Calculated properties

ZrMoZn [R-3m] by DFT-r2SCAN → mean Bader effective charge QB of Zr 1.29 e, mean Bader effective charge QB of Mo -0.69 e, mean Bader effective charge QB of Zn -0.60 e
Mn2NiIr [I-4m2] by DFT-r2SCAN → interband ε2 at 0.5 eV 74, interband ε2 at 0.75 eV 50, interband ε2 at 1 eV 46, interband ε2 at 1.25 eV 45, interband ε2 at 1.5 eV 43, interband ε2 at 2 eV 35
Bi2Ti2O7 [C2/m] by DFT-r2SCAN → mean Bader effective charge QB of Bi 2.03 e, mean Bader effective charge QB of Ti 2.25 e, mean Bader effective charge QB of O -1.22 e
Ta2Rh9Zn [P4/mmm] by DFT-r2SCAN → principal EFG component Vzz at the Ta site -1.41 ×10²¹ V/m², quadrupole asymmetry parameter for tantalum 0.00, unsigned quadrupole coupling constant (QCC) of Ta 108 MHz, highest-frequency Ta NQR line 23.1 MHz, principal EFG component Vzz at the Zn site 1.24 ×10²¹ V/m², quadrupole asymmetry parameter for zinc 0.00
FrCeCuS3 [Cmcm] by r2SCAN+rVV10 shifted to the HSE06 gap → computed absorption onset energy minus bandgap 0.18 eV, direct absorption onset at α = 10 μm⁻¹ 2.24 eV, direct absorption coefficient at 589 nm 4.8 per μm, ideal solar cell efficiency for a 0.5 μm thick absorber with direct absorption only 20.9 %
C14H8Cl2N2O [P-1] by r2SCAN+rVV10 shifted to the HSE06 gap → direct absorption onset at α = 1 μm⁻¹ 4.14 eV, computed absorption onset energy minus bandgap 0.17 eV, direct absorption onset at α = 10 μm⁻¹ 4.17 eV, direct absorption coefficient at 589 nm 0.00 per μm, ideal solar cell efficiency for a 0.5 μm thick absorber with direct absorption only 0.0 %
SrNiIrB2 [I-4m2] by DFT-r2SCAN → bare Drude plasma energy 3.77 eV, lowest of the three principal unscreened plasma energies 3.47 eV, lowest-energy plasmon 13.08 eV, percentage of solar radiation absorbed by an opaque slab 51 %, T_lum (film thickness 10 nm) 33 %, hyperbolic bandwidth 0.00 eV
ScHf2Ge2 [P4/mbm] by DFT-r2SCAN → average atomic basin volume of scandium from Bader analysis 12.0 Å3, average atomic basin volume of hafnium from Bader analysis 17.8 Å3, average atomic basin volume of germanium from Bader analysis 23.8 Å3
YMg6Ag2 [P4/mmm] by DFT-r2SCAN → mean Bader effective charge QB of Y 1.69 e, mean Bader effective charge QB of Mg 0.56 e, mean Bader effective charge QB of Ag -2.54 e
CaIr4Sn6 [I-42m] by DFT-r2SCAN → (ρλ)_max (worst transport axis) 83.8 ×10⁻¹⁶ Ω m²
Cu4Ga3AlSe8 [P1] by r2SCAN + spin-orbit coupling → valence-band ΔSO 0.13 eV, energy separation of the spin-split valence bands 0.00 meV, linear-in-k valence-band spin-splitting parameter 0.15 eV Å, conduction-electron spin splitting 0.00 meV, CB spin-splitting coefficient α 0.07 eV Å
Y4InAl3 [P4/mmm] by DFT-r2SCAN → mean atomic volume 24.2 Å³ per atom